Computed values

Compound, Symmetry, System, Method, Remark, Result
SbScSeTe2, -, 2D sheet, DFT-PBE, -, mean distance to the nearest neighbour 2.874 Å; height between the outermost atoms 6.996 Å; lattice constant a 4.158 Å; mean distance from the Sc site to its 6 nearest neighbours 2.952 Å
orthorhombic cobalt vanadium iron silicide (CoVFeSi2), "Pbcm, #57", -, DFT-PBE, -, volume 12 Å³ per atom
hexagonal C2NbSi, "P63mc, #186", -, DFT-r2SCAN, -, energy of formation 0.0 eV per atom
sigma-phase AlTa2, -, pressure: 5 GPa, DFT-PBEsol, -, density of states within about 0.4 eV of the Fermi level 0.609 states/eV per atom
monoclinic ruthenium cobalt iridium silicide (RuCoIr2Si8), "P2/m, #10", "under uniaxial strain of +3% in the [010] direction, other dimensions fixed", DFT-PBE, -, mean distance to the nearest neighbour 2.394 Å; shortest distance from Ru to its first shell of neighbours 2.438 Å; longest distance from Ru to its first shell of neighbours 2.515 Å
cubic Ni-Bi compound NiBi, "Fm-3m, #225", in the CuBi lattice, DFT-PBE, -, density of states within about 0.2 eV of the Fermi level 0.705 states/eV per atom; mean Fermi velocity 7.776 10⁵ m/s; largest spin moment on one atom 0.000 μB
monoclinic hafnium tungsten oxide (HfWO5), "Pm, #6", biaxially strained by -3% in the (100) plane, CHGNet 0.3.0 (machine-learned potential), -, "energy relative to the unstrained cell 19.45 meV/atom; mean in-plane stress, positive in tension -7.714 GPa"
trigonal ordered In0.5Ga0.5N, "P3m1, #156", -, PET-OMAD-S (machine-learned potential), -, volume 13 Å³ per atom
tetragonal O5SbTa, "I4mm, #107", pressure: 2 GPa, HSE06@PBE, -, calculated band gap 4.0 eV
hexagonal As2O7Si, "P63/m, #176", in the SiP2O7 lattice, DFT-PBE, -, mean distance to the nearest neighbour 1.702 Å; mean distance from the As site to its 4 nearest neighbours 1.695 Å
tetragonal yttrium cadmium sulfide (Y2CdS4), "I-42d, #122", -, DFT-PBE, -, energy of formation -1.6 eV per atom
trigonal silver gallium aluminum oxide (Ag2GaAlO4), "P-3m1, #164", -, DFT-PBEsol, -, mean electron mass 0.40 electron masses
hexagonal molybdenum niobium nitride (MoNbN2), "P-6m2, #187", -, MACE-MPA-0 (machine-learned potential), -, shear modulus (Hill average) 109.4 GPa; Young's modulus (Hill average) 295.5 GPa; elastic constant C11 510.7 GPa; elastic constant C12 238.0 GPa; elastic constant C13 239.1 GPa; elastic constant C33 525.8 GPa
K2NiF4-type MnO4Sr2, -, -, WC, doubtful, density of states within about 0.2 eV of the Fermi level 0.087 states/eV per atom; spin polarisation near the Fermi level 99.91 %
BaSrTi2O6, Amm2, -, SevenNet-l3i5 (machine-learned potential), without LO-TO splitting, top optical phonon 685 cm⁻¹
hexagonal Hf-Zr-Pb compound Hf2Zr3Pb, "P-6m2, #187", -, DFT (LDA), -, density of states within about 0.2 eV of the Fermi level 0.774 states/eV per atom